Calculated properties

At the DFT-LDA level, Y₂CI₂ (space group #166) shows a reciprocal of the direction-averaged inverse hole effective mass of 0.419 m0. According to GGA-PBEsol, Ga₂AlBAs₄ (space group #8) has a reciprocal of the direction-averaged inverse hole effective mass of 0.144 m0, a G_VRH of 50.90 GPa, an aggregate Young's modulus Y (VRH) of 126.2 GPa, a Poisson's ratio (Voigt–Reuss–Hill average) of 0.240 and an empirically estimated Vickers hardness of 7.686 GPa. According to r2SCAN+D3(BJ), a nanosheet of Y₂O₂BrI (space group #99) (1L) has a reciprocal of the direction-averaged inverse hole effective mass of 0.498 m0. According to rev-vdW-DF2, Sn₂ZrF₈ (space group #12) has a reciprocal of the direction-averaged inverse hole effective mass of 1.144 m0. According to r2SCAN+D3(BJ), K₂Rb₂CdP₂ (space group #160) has a reciprocal of the direction-averaged inverse hole effective mass of 2.613 m0. According to r2SCAN+D3(BJ), HfZrSn₂S₈ (space group #10) has a reciprocal of the direction-averaged inverse hole effective mass of 0.661 m0 and a median optical transition energy of 5.233 eV. At the r2SCAN+D4 level, K₂SiH₆ (space group #164) shows a reciprocal of the direction-averaged inverse hole effective mass of 1.005 m0. According to r2SCAN+rVV10, PtS₂Cl₂ (space group #12) (remark: doubtful) has a reciprocal of the direction-averaged inverse hole effective mass of 0.478 m0. According to r²SCAN, HgZn₄S₃Te₂ (space group #8) has a reciprocal of the direction-averaged inverse hole effective mass of 0.266 m0. According to WC, Zn₅Te₂SSe₂ (space group #1) has a reciprocal of the direction-averaged inverse hole effective mass of 0.250 m0. At the AM05+U level, Ag₂AuVSe₄ (space group #111) shows a reciprocal of the direction-averaged inverse hole effective mass of 0.512 m0. At the optB88-vdW level, ε-InSe (space group #187) shows a reciprocal of the direction-averaged inverse hole effective mass of 0.112 m0. When InSe (hexagonal) is measured, the hole mass is 0.5 m_e (in the basal plane). According to r²SCAN, BaSrLa₂F₁₀ (space group #139) has a reciprocal of the direction-averaged inverse hole effective mass of 2.973 m0. At the r²SCAN level, Na₅AuBrCl₃ (space group #8) (remark: doubtful) shows a reciprocal of the direction-averaged inverse hole effective mass of 1.137 m0. According to r²SCAN, AuGaS₂ (space group #9) has a reciprocal of the direction-averaged inverse hole effective mass of 0.432 m0. According to DFT-LDA, YBiO2I2 (space group P4mm) has a reciprocal of the direction-averaged inverse hole effective mass of 0.598 m0.